Computed values

Mg3Hf3Zr in P63/m, neutral Zr vacancy, 28-atom cell, from the pure elements
functional: SCAN+rVV10
remark: doubtful: it includes the strain energy of another functional's geometry
formation energy: 2.9 eV

Ti4InSnC2 in P-6m2, neutral Sn vacancy, 32-atom cell, from the pure elements
functional: MACE-MPA-0 (machine-learned potential)
formation energy: 1.6 eV